{"formula": "amorphous InGaZnO4", "case": "O atom (neighbours Ga at 2.03 Å (which has 5 O), Zn at 2.06 Å (4 O), In at 2.09 Å (5 O), In at 2.32 Å (6 O); 2.78 Å from the defect) at an O vacancy holding one H (charge +1; as H on metal; the missing O was bonded to 1 In, 1 Ga and 2 Zn; nearest metals Ga at 1.9 Å, In at 2.3 Å, Zn at 2.6 Å, Zn at 3.1 Å and In at 3.6 Å)", "xc": "HSE06 on r2SCAN geometries", "remark": "such values missed their lab check; a learned potential made the glass; includes a lasting rearrangement of the glass", "¹⁷O quadrupole coupling C_Q (eQV_zz/h) [MHz]": -2.47, "ηQ": 0.60}
{"formula": "amorphous GaZnO_x (Ga/Zn = 2/1)", "case": "O atom (bonded to 1 Ga and 2 Zn; 3.01 Å from the defect) at an O vacancy (charge 0; the missing O was bonded to 3 Ga; nearest metals Ga at 1.4 Å, Ga at 1.6 Å, Ga at 2.3 Å, Zn at 3.2 Å and Ga at 3.3 Å)", "xc": "r²SCAN", "remark": "such values missed their lab check; a learned potential made the glass", "¹⁷O quadrupole coupling C_Q (eQV_zz/h) [MHz]": -4.56, "ηQ": 0.49}
{"formula": "amorphous InGaO_x (In/Ga = 3/1)", "case": "O atom (bonded to 2 In and 1 Ga; 2.88 Å from the defect) at interstitial H (charge -1; as a hydroxyl; nearest metals In at 2.6 Å, In at 2.6 Å, In at 3.2 Å, Ga at 3.2 Å and In at 3.3 Å)", "xc": "HSE06 on r2SCAN geometries", "remark": "such values missed their lab check; a learned potential made the glass; it may ionize in a larger cell; metals trap two of the electrons, and in HSE06 such forms are almost never as stable as charge +1", "¹⁷O quadrupole coupling C_Q (eQV_zz/h) [MHz]": 4.74}
{"formula": "amorphous In-Zn oxide (In:Zn = 1:3)", "case": "O atom (bonded to 4 Zn; 2.66 Å from the defect) at interstitial H (charge -1; as H on metal; nearest metals Zn at 1.7 Å, Zn at 1.7 Å, In at 2.6 Å, Zn at 2.8 Å and Zn at 3.0 Å)", "xc": "HSE06 on r2SCAN geometries", "remark": "such values missed their lab check; a learned potential made the glass; usually not the lowest form at this charge; includes a lasting rearrangement of the glass", "¹⁷O quadrupole coupling C_Q (eQV_zz/h) [MHz]": 2.52}
{"formula": "amorphous In-Ga-Zn oxide (In:Ga:Zn = 4:1:1)", "case": "O atom (bonded to 1 In, 1 Ga and 1 Zn; 3.08 Å from the defect) at an O vacancy (charge 0; the missing O was bonded to 1 In, 1 Ga and 2 Zn; nearest metals Ga at 1.6 Å, In at 1.7 Å, Zn at 2.4 Å, Zn at 2.5 Å and Zn at 3.5 Å)", "xc": "r²SCAN", "remark": "such values missed their lab check; a learned potential made the glass", "¹⁷O quadrupole coupling C_Q (eQV_zz/h) [MHz]": -3.71, "ηQ": 0.85}
{"formula": "a-InGaZnO (In:Ga:Zn = 2:1:1)", "case": "O atom (bonded to 2 Ga and 2 Zn; 2.82 Å from the defect) at an O vacancy holding one H (charge -1; as H on metal; the missing O was bonded to 1 Ga and 2 Zn; nearest metals Zn at 1.6 Å, Ga at 1.6 Å, Zn at 2.2 Å, Zn at 2.6 Å and In at 3.3 Å)", "xc": "LAK on r2SCAN geometries", "remark": "such values missed their lab check; a learned potential made the glass; the structure isn't a minimum in HSE06; it may ionize in a larger cell; metals trap two of the electrons, and in HSE06 such forms are almost never as stable as charge +1", "¹⁷O quadrupole coupling C_Q (eQV_zz/h) [MHz]": 1.86}
{"formula": "amorphous InZnO_x (In/Zn = 1/1)", "case": "O atom (bonded to 2 In and 1 Zn; to 2 In and 2 Zn without the defect; 3.07 Å from the defect) at an O vacancy (charge 0; the missing O was bonded to 1 In and 3 Zn; nearest metals Zn at 1.4 Å, Zn at 1.8 Å, Zn at 1.9 Å, In at 2.3 Å and Zn at 3.0 Å)", "xc": "LAK on r2SCAN geometries", "remark": "such values missed their lab check; a learned potential made the glass", "¹⁷O quadrupole coupling C_Q (eQV_zz/h) [MHz]": 2.99}
{"formula": "amorphous InZnO_x (In/Zn = 1/5)", "case": "O atom (bonded to 1 In and 3 Zn; 3.46 Å from the defect) at an O vacancy (charge +2; the missing O was bonded to 3 In and 2 Zn; nearest metals In at 2.5 Å, In at 2.5 Å, Zn at 2.5 Å, In at 2.6 Å and Zn at 2.7 Å)", "xc": "LAK on r2SCAN geometries", "remark": "such values missed their lab check; a learned potential made the glass", "¹⁷O quadrupole coupling C_Q (eQV_zz/h) [MHz]": -1.75}
{"formula": "amorphous In-Ga-Zn oxide (In:Ga:Zn = 1:3:2)", "case": "O atom (bonded to 2 Ga and 1 Zn; to 3 Ga and 1 Zn without the defect; 2.90 Å from the defect) at interstitial H (charge -1; as a hydroxyl; nearest metals Zn at 2.2 Å, Ga at 2.5 Å, Ga at 2.7 Å, In at 2.8 Å and Ga at 3.0 Å)", "xc": "LAK on r2SCAN geometries", "remark": "such values missed their lab check; a learned potential made the glass; it may ionize in a larger cell; metals trap two of the electrons, and in HSE06 such forms are almost never as stable as charge +1; includes a lasting rearrangement of the glass; the sign means little, as η is near 1", "¹⁷O quadrupole coupling C_Q (eQV_zz/h) [MHz]": 3.91}
{"formula": "a-InGaZnO (In:Ga:Zn = 1:2:1)", "case": "O atom (bonded to 1 In, 1 Ga and 2 Zn; 3.77 Å from the defect) at interstitial H (charge -1; as a hydroxyl; nearest metals Zn at 2.4 Å, Ga at 2.5 Å, Zn at 2.6 Å, Ga at 2.7 Å and Zn at 2.7 Å)", "xc": "HSE06 on r2SCAN geometries", "remark": "such values missed their lab check; a learned potential made the glass; it may ionize in a larger cell; metals trap two of the electrons, and in HSE06 such forms are almost never as stable as charge +1", "¹⁷O quadrupole coupling C_Q (eQV_zz/h) [MHz]": -2.25}
{"formula": "amorphous InGaO_x (In/Ga = 1/1)", "case": "O atom (bonded to 3 In and 1 Ga at 1.87 to 2.52 Å), quenched sample no. 2, free of defects", "xc": "HSE06 on r2SCAN geometries", "remark": "such values missed their lab check; a learned potential made the glass; the sign means little, as η is near 1", "¹⁷O quadrupole coupling C_Q (eQV_zz/h) [MHz]": 2.73}
{"formula": "a-InGaZnO (In:Ga:Zn = 3:1:2)", "case": "O atom (bonded to 2 In, 1 Ga and 1 Zn at 1.92 to 2.37 Å), quenched sample no. 5, free of defects", "xc": "LAK on r2SCAN geometries", "remark": "such values missed their lab check; a learned potential made the glass", "¹⁷O quadrupole coupling C_Q (eQV_zz/h) [MHz]": 2.27}